Computed values

Crystal & Case & Theory & Remark & Result \\
\hline
TaF$_2$ on Si-terminated TaSi$_2$(10$\bar{1}$2) & - & rev-vdW-DF2 & this method missed its lab check & energy of formation from Ta(s), HF(g) and H$_2$(g) -2.71 eV \\
hydroxylated α-Al2O3(0001), with 15.3 bridging OH per nm² & C atom (in C13H17HfO; bonded to H and 2 C; one of 3 alike) of the adsorbed product of the step O-H* + Hf(MeCp)2Me(OMe) → O-Hf(MeCp)2(OMe)* + CH4, coverage 0.73 per nm² & r²SCAN ΔSCF on r²SCAN+rVV10 geometries & not checked against measurements; the product may have lower forms & core-level C 1s binding-energy shift (relative to C bonded to H, 2 C and Hf in gaseous Hf(MeCp)2Me(OMe), 1.42, 1.42 and 2.50 Å from its heavy neighbours) -2.63 eV; initial-state part of the C 1s shift (relative to C bonded to H, 2 C and Hf in gaseous Hf(MeCp)2Me(OMe), 1.42, 1.42 and 2.50 Å from its heavy neighbours) -1.91 eV; final-state (screening) part of the C 1s shift (relative to C bonded to H, 2 C and Hf in gaseous Hf(MeCp)2Me(OMe), 1.42, 1.42 and 2.50 Å from its heavy neighbours) -0.72 eV \\
otherwise H-passivated Si(001)-(2×1) surface & band of the scissor of NH2 bonded to Ge (one mode per cell) at the reacting site after the step NH3(g) → NH2* + H* (at the two atoms of one dimer (bare Ge and bare Ge)), 2.4 nm² supercell & GGA-PBEsol & not checked against measurements; the product may have lower forms & out-of-plane IR intensity per cell 2.5 km/mol \\
amorphous multicomponent oxide with In, Ga and Zn cations in a mole ratio of 4:2:3 & In atom (bonded to 4 O; to 5 O without the defect; 2.03 Å from the defect) at an O vacancy holding one H (charge -1; as H on metal; the missing O was bonded to 1 In, 1 Ga and 2 Zn; nearest metals Zn at 1.6 Å, In at 2.0 Å, In at 2.2 Å, Zn at 2.3 Å and Ga at 3.0 Å) & LAK on r²SCAN geometries & such values missed their lab check, which had only other elements; a learned potential made the glass; it may ionize in a larger cell; metals trap two of the electrons, and in HSE06 such forms are almost never as stable as charge +1 & ¹¹⁵In C_Q -83 MHz \\
cyclic surface species [CH$_2$CH$_2$CH$_2$CH$_2$CH] on the Al termination of RuAl(100) & - & RPBE//rev-vdW-DF2 & the same calculation in rev-vdW-DF2 missed its lab check & reaction energy of formation from gaseous CH$_4$ and gaseous H$_2$ 4.60 eV \\
AlHI* → AlI* + H* on the Al-terminated Al$_3$Ta(110) surface & - & optB88-vdW//rev-vdW-DF2 & this method puts whole depositions too far uphill; the surface itself rearranges & ΔE$_r$ (each adsorbed species calculated separately) 0.54 eV \\
aqueous cleavage of the Si-N bond of Si(NH2)3-NH2 (a cluster model of silicon nitride) by acetic acid & 3 additional explicit H₂O, etchant at 1 mol L⁻¹, alternative pathway (associative) rather than the lowest found & ωB97M-V/C-PCM//B3LYP-D4 & this method missed its lab check; ωB97M-V's Si-N barriers are far below those from measured etch rates & activation free energy at 25 °C (largest rise from the reactants or any earlier minimum) 37.5 kJ mol⁻¹ \\
Cu_Se point defect in suspended monolayer 2H-MoSe$_2$ & - & rev-vdW-DF2 & such values missed their lab check & trap level E$_t$ − E$_v$ (0/+) 0.38 eV; trap depth E$_c$ − E$_t$ (0/+) 1.11 eV; (+1/0) charge transition level relative to the vacuum level -5.15 eV; trap level E$_t$ − E$_v$ (−/0) 1.26 eV; trap depth E$_c$ − E$_t$ (−/0) 0.24 eV; (0/-1) charge transition level relative to the vacuum level -4.28 eV \\